crystal & space group & case & functional & result \\
\hline
AlCu & - & (001) film, about 13 Å thick (on the ordered crystal's own axes) & PBE & lattice parameter along the a axis 2.854 Å; b lattice parameter 8.736 Å; average nearest-neighbor distance 2.490 Å; vertical distance between the top and bottom atoms 11.17 Å \\
Ge2SSe & P21/m & sheet, 1 layer & LDA & E$_{vac}$ − E$_{CBM}$ 3.50 eV \\
Zn2Al3 & Immm & (001) surface, 14.1 Å film & PBEsol & N(E) within ~0.2 eV of E$_{F}$ 0.345 states/eV per atom \\
TlBiTe2 & R-3m & - & HSE03 & calculated bandgap 0.69 eV \\
monoclinic Hf$_{2}$S$_{3}$Se$_{5}$Sn$_{2}$ & #8 & - & r2SCAN+D3(BJ) & avg. interlayer spacing 6.149 Å \\
trigonal C$_{5}$GeSi$_{5}$Sn & #156 & Al$_{\mathrm{Si}}$ center (site 1 of 5), 1 out of 20 & SevenNet-l3i5 (machine-learned potential) & substitutional energy 0.33 eV \\
tetragonal Al$_{5}$As$_{3}$P$_{2}$(100) surface & #119 & slab thickness = 5.9 Å & r2SCAN & IP 5.64 eV \\
orthorhombic B$_{2}$FeNi(010) surface & #38 & slab thickness = 5.8 Å & PBE & average nearest-neighbor distance 1.917 Å; film thickness t from the outermost nuclear positions 4.263 Å; minimum nearest-neighbour distance 1.731 Å \\